Simulation summary

At the r2SCAN+rVV10 level, the (010) face of GeZrO₄ [Cmmm] (6.7 Å thick film) shows a calculated band-gap energy of 2.34 eV.

According to PW91, OsSe₂ [Pnnm] has a calculated band-gap energy of 0.39 eV.